At the r²SCAN level, BaHfO₆ScSr (F4̄3m) shows a computed band gap of 0.00 eV.
According to r²SCAN, ordered Zr₀.₅Ti₃.₅AuAg (I4mm) (+1.5% biaxial strain in the (001) plane) has a lattice constant a of 4.336 Å, a lattice constant c of 22.63 Å, a density of 8.086 g/cm³, a mean distance to the nearest neighbour of 2.837 Å, a shortest distance from Zr to its first shell of neighbours of 2.934 Å and a longest distance from Zr to its first shell of neighbours of 3.068 Å.
At the r²SCAN level, ordered AgIn₀.₅Ga₀.₅O₂ (P3̄m1) shows an onset of strong absorption (10 per μm) of 3.424 eV, a reflectance at 589 nm of 17.67 %, a refractive index at 589 nm of 2.450, an extinction coefficient at 589 nm of 0.006, a refractive index at 193 nm of 1.303 and an extinction coefficient at 193 nm of 0.823.
According to r²SCAN, CoFe₃Pd₄ (P4/mmm) has a net moment of 1.57 μB per atom.